DFT results

2H-silicon carbide [P6₃mc, No. 186], under biaxial strain of -0.75% in the (0001) plane
functional: GW (G0W0@PBE)
calculated Eg^dir: 5.067 eV
experiment: unstrained SiC (cubic, F-43m): smallest direct gap 6.0 eV (300 K)

cubic ordered Si₀.₅Sn₀.₅ [F4̄3m, No. 216]
functional: GW (G0W0@LDA)
calculated Eg^dir: 1.143 eV

orthorhombic Ti₂GeO₆ [C222, No. 21]
functional: GW (G0W0@PBEsol)
calculated Eg^dir: 6.201 eV

trigonal Al₂NP [P3m1, No. 156], under 20 GPa pressure
functional: PBE0
calculated Eg^dir: 1.031 eV

LiPb2O6I [Fm-3m], -3% biaxial strain in the (111) plane
functional: HSE06@PBE
calculated Eg^dir: 4.085 eV

HfZrO4 [Pmmn], +1% uniaxial strain along [010]
functional: GW (G0W0@PBE)
calculated Eg^dir: 5.735 eV

rhombohedral LuAl₃O₆ (lutetium aluminum oxide) [R3, No. 146], keeping the GaAl₃O₆ lattice
functional: r²SCAN
calculated Eg^dir: 6.812 eV

monoclinic ordered Ge₀.₃₇₅Si₀.₆₂₅ [Cm, No. 8], under biaxial strain of +1.5% in the (100) plane
functional: GGA-PBE
calculated Eg^dir: 0.544 eV

orthorhombic ordered Cd₀.₄Hg₀.₄Zn₀.₂Se [Imm2, No. 44]
functional: SCAN
calculated Eg^dir: 0.228 eV

VCoSi [F-43m], -3% biaxial strain in the (001) plane, other dimensions held
functional: WC
calculated Eg^dir: 0.813 eV

K4InTaCl12 [R-3m]
functional: PW91
calculated Eg^dir: 1.716 eV

trigonal CdSiCS [P3m1, No. 156]
functional: r²SCAN
calculated Eg^dir: 1.093 eV

orthorhombic InBN₂ [Cmm2, No. 35]
functional: HSE06@PBE
calculated Eg^dir: 1.100 eV

monoclinic ordered Mg₀.₁₂₅Cd₀.₅Zn₀.₃₇₅O [Pm, No. 6]
functional: LDA
calculated Eg^dir: 0.218 eV

WMoS2Se2, sheet, +1.6% biaxial strain in its plane
functional: GGA-PBEsol
calculated Eg^dir: 1.557 eV

AlB3N2As2 [Pmm2]
functional: rVV10
calculated Eg^dir: 1.032 eV

tetragonal InBa₂NbO₆ (indium barium niobium oxide) [P4/mmm, No. 123]
functional: PBE0
calculated Eg^dir: 3.485 eV

hexagonal sodium antimonide [P6₃/mmc, No. 194], under biaxial strain of +1.6% in the (0001) plane
functional: GGA-PBE
calculated Eg^dir: 0.344 eV
experiment: Na3Sb (hexagonal, P63/mmc): band gap 1.1 eV (n-type photocathode)

InAl2N3 [Cm]
functional: PBE0@PBE
calculated Eg^dir: 3.468 eV

WMoO6 [Amm2], +3% uniaxial strain along [010]
functional: PBE0@PBE
calculated Eg^dir: 3.942 eV

Na6GaAlF12 [R-3m]
functional: GGA-PBE
calculated Eg^dir: 5.738 eV

rhombohedral ordered Ge₁.₅Si₁.₅N₄ [R3̄m, No. 166]
functional: HSE06
calculated Eg^dir: 4.005 eV

monoclinic CaCdBr₄ (calcium cadmium bromide) [P2/m, No. 10], -3% strain applied along the [001] axis
functional: HSE06@PBE
calculated Eg^dir: 4.166 eV

monoclinic GeSi₂O₆ [C2, No. 5], uniaxially strained by +1.6% along [001], zero transverse strain
functional: PBE0
calculated Eg^dir: 7.378 eV